Calculated properties

According to r²SCANh, Sr16Au2Zr3Ti11O48 (P1) has a volume per atom of 12.5 Å³ per atom.
At the r²SCAN (on a learned potential's structures, which DFT didn't relax again where its forces were small, with any size correction from that potential's own relaxations) level, Mg3IrO6 (Ia-3) (ion: O, by: vacancy, directions: 1) (remark: here with no correction for the supercell's size) shows an activation energy for oxygen migration by the vacancy mechanism along the most favourable path of 1.31 eV.
According to Boltzmann transport with scattering in proportion to the density of states (r²SCAN's bands fitted to HSE06's, with spin-orbit coupling), InGaAs2 (I-42d) (temperature: 300, bands: hse06, doping: 19) has a Seebeck coefficient at room temperature and an electron concentration of 10¹⁹ cm⁻³ (scattering rate proportional to the DOS) of -9 μV/K and a Seebeck coefficient at room temperature and a hole concentration of 10¹⁹ cm⁻³ (scattering rate proportional to the DOS) of 185 μV/K.
At the rev-vdW-DF2 level, BaThS4 (P21) shows a crystal density of 5.67 g/cm³ and an E_compound − E_competing phases of 14 meV atom⁻¹.
At the DFT (r2SCAN) level, the orthorhombic BaIr3O6(001) surface (Cmcm, no. 63) (remark: on (001), next to Ba and O) shows a r2SCAN H2(g) dissociative chemisorption barrier of 0.59 eV, a kinetic barrier to dissociation of surface-bound H2 with the r2SCAN meta-GGA of 0.75 eV and a r2SCAN saddle-point energy for H2 dissociation of 0.59 eV.
According to r²SCAN+rVV10, tetragonal Sr5Bi3O (I4/mcm, no. 140) has a shear elastic modulus of 26 GPa and a Young's modulus E of 62 GPa.
According to DFT (r2SCAN), triclinic Cu3GaAl8O15 (P1, no. 1) has an electron DOS mass of 0.65 m₀, a m*_DOS,h of 8.74 m₀, a minimum CB to CB+1 separation ΔE_min around the CBM of 1.05 eV, a smallest principal value of the conduction-band effective mass tensor of 0.46 m₀, an effective electron mass m_n* in the direction of largest mass of 0.83 m₀ and an energy of the next band above the CBM at the same k-point, relative to the CBM of 1.27 eV.
According to DFT-PBEsol, the trigonal Li18BeZn5P3(2-1-11) surface (P31m, no. 157) has a surface energy σ of 0.72 J m⁻².